Simulation summary

crystal, symmetry, system, method, remark, energy of cleavage [J/m2]
ordered Ge0.4Si0.6C, "Imm2, no. 44", "2D sheet, 1 monolayer", r2SCAN+rVV10, doubtful, 0.42
PdPS, "Pbcn, no. 60", "2D sheet, 2L", HSE06+D3, -, 0.44
HfSn4SSe9, Cm, "sheet, 2 layers", PET-MAD-S 1.6+D3(BJ) (machine-learned potential), -, 0.32
ordered W0.5Mo0.5SSe, "C2/m, no. 12", "2D sheet, 2L", SevenNet-l3i5+D3(BJ) (machine-learned potential), -, 0.51